Cd5SeS4 (I-4, No. 82); HSE06; theoretical band gap 2.0 eV
P4/nmm LaCuOSe(100) on a F-43m ZnSe(110) substrate, fit 2; r2SCAN+rVV10; work of separation 0.496 J m⁻²; d_min (film–substrate) 2.49 Å; interface dipole -1.13 eV
Pb(001)/W2C(111); r2SCAN+rVV10; work of separation 1.96 J m⁻²; min(W_sep, 2γ_metal) 0.933 J m⁻²; wetting angle θ 0 °; interfacial distance 1.74 Å
WS2/HfNCl heterobilayer; r2SCAN+rVV10; binding energy per unit area 15.3 meV/Å^2; interlayer distance 3.38 Å; interface dipole 0.0785 eV
Rh(111) on Hf-ended SrHfO3(101) (orthorhombic perovskite structure); r2SCAN+rVV10; interfacial distance 2.15 Å
I41/amd TaBO4(110) on an I4/mmm Ba2ZrO4(001) substrate; r2SCAN+rVV10; work of separation 0.396 J m⁻²; d_min (film–substrate) 2.89 Å; interface dipole 0.784 eV
P42/mnm RuO2(100) on a F-43m GaP(110) substrate; r2SCAN+rVV10 (remark: this method failed a lab check: work of separation); work of separation 1.57 J m⁻²
β-Al0.25In0.5Ga1.25O3/β-Al0.75In0.5Ga0.75O3 on β-Ga2O3(010); a dielectric-dependent hybrid + spin-orbit coupling (remark: this method failed a lab check: barrier for holes); valence band offset ΔEv (positive if lower in β-Al0.75In0.5Ga0.75O3) 0.0944 eV